First-principles data

HISS run on monoclinic Sr₂Mg₂ZnAg₃Si₄ (Cm) (remark: doubtful: it includes the strain energy of another functional's geometry) finished: formation energy referenced to the P3̄m1 phases of SrMgAg₂Si₂ and SrMgZn₂Si₂ = 6.022 meV atom⁻¹